{"formula": "In3Te4Br", "sg": "Cm", "xc": "a photovoltaic cell's simulation (drift-diffusion, with HSE06's gap and AMSET on r2SCAN's bands)", "solar cell efficiency [%]": 11.2, "FF under sunlight [%]": 67, "Jsc/Pin under sunlight [mA/W]": 330, "Voc (solar illumination) [V]": 0.51}
{"formula": "Mg3In4Te9", "sg": "C2, #5", "case": "light: sun, lifetime: 1, gap: HSE06, bands: semilocal", "xc": "a photovoltaic cell's simulation (drift-diffusion, with HSE06's gap and AMSET on r2SCAN's bands)", "solar cell efficiency [%]": 17.9, "Voc (solar illumination) [V]": 0.93, "Jsc/Pin under sunlight [mA/W]": 241, "FF under sunlight [%]": 80}
{"formula": "famatinite-type Ga3AlAs4", "case": "light: sun, lifetime: 1, gap: HSE06, bands: semilocal", "xc": "a photovoltaic cell's simulation (drift-diffusion, with HSE06's gap and AMSET on r2SCAN's bands)", "solar cell efficiency [%]": 19.1, "Voc (solar illumination) [V]": 0.97, "Jsc/Pin under sunlight [mA/W]": 242, "FF under sunlight [%]": 82}
{"formula": "In4Ga3P3Se6", "sg": "F222, #22", "case": "light: sun, lifetime: 1, gap: HSE06, bands: semilocal", "xc": "a photovoltaic cell's simulation (drift-diffusion, with HSE06's gap and AMSET on r2SCAN's bands)", "solar cell efficiency [%]": 15.4, "Voc (solar illumination) [V]": 0.68, "Jsc/Pin under sunlight [mA/W]": 303, "FF under sunlight [%]": 75}
{"formula": "InGaSe2", "sg": "R3m, #160", "case": "light: sun, lifetime: 1, gap: HSE06, bands: semilocal", "xc": "a photovoltaic cell's simulation (drift-diffusion, with HSE06's gap and AMSET on r2SCAN's bands)", "solar cell efficiency [%]": 15.1, "Voc (solar illumination) [V]": 0.61, "Jsc/Pin under sunlight [mA/W]": 334, "FF under sunlight [%]": 74}
{"formula": "CdAlSbSe", "sg": "R3m, #160", "xc": "a photovoltaic cell's simulation (drift-diffusion, with HSE06's gap and AMSET on r2SCAN's bands)", "solar cell efficiency [%]": 11.6, "FF under sunlight [%]": 68, "Jsc/Pin under sunlight [mA/W]": 397, "Voc (solar illumination) [V]": 0.43}
{"formula": "In2GaTe4Br", "sg": "C2, #5", "case": "light: sun, lifetime: 1, gap: HSE06, bands: semilocal", "xc": "a photovoltaic cell's simulation (drift-diffusion, with HSE06's gap and AMSET on r2SCAN's bands)", "solar cell efficiency [%]": 18.0, "Voc (solar illumination) [V]": 0.95, "Jsc/Pin under sunlight [mA/W]": 234, "FF under sunlight [%]": 81}
{"formula": "ZnIn2P2Te", "sg": "Pmn21, #31", "xc": "a photovoltaic cell's simulation (drift-diffusion, with HSE06's gap and AMSET on r2SCAN's bands)", "solar cell efficiency [%]": 18.7, "FF under sunlight [%]": 79, "Jsc/Pin under sunlight [mA/W]": 306, "Voc (solar illumination) [V]": 0.78}
{"formula": "Na3GaAs2", "sg": "Ibam, #72", "case": "light: sun, lifetime: 1, gap: HSE06, bands: semilocal", "xc": "a photovoltaic cell's simulation (drift-diffusion, with HSE06's gap and AMSET on r2SCAN's bands)", "solar cell efficiency [%]": 13.7, "Voc (solar illumination) [V]": 0.65, "Jsc/Pin under sunlight [mA/W]": 282, "FF under sunlight [%]": 75}
{"formula": "In2TeSe", "sg": "P-6m2, #187", "xc": "a photovoltaic cell's simulation (drift-diffusion, with HSE06's gap and AMSET on r2SCAN's bands)", "solar cell efficiency [%]": 1.4, "FF under sunlight [%]": 39, "Jsc/Pin under sunlight [mA/W]": 373, "Voc (solar illumination) [V]": 0.10}
{"formula": "LiBaSr2Sc2GaAs2O5", "sg": "I-4m2", "case": "light: sun, lifetime: 1, gap: G0W0, bands: semilocal", "xc": "a photovoltaic cell's simulation (drift-diffusion, with G0W0's gap and AMSET on r2SCAN's bands)", "solar cell efficiency [%]": 13.7, "Voc (solar illumination) [V]": 1.32, "Jsc/Pin under sunlight [mA/W]": 124, "FF under sunlight [%]": 83}
{"formula": "Cd3In4Se9", "sg": "C2", "case": "light: sun, lifetime: 1, gap: HSE06, bands: semilocal", "xc": "a photovoltaic cell's simulation (drift-diffusion, with HSE06's gap and AMSET on r2SCAN's bands)", "solar cell efficiency [%]": 18.3, "Voc (solar illumination) [V]": 0.92, "Jsc/Pin under sunlight [mA/W]": 251, "FF under sunlight [%]": 79}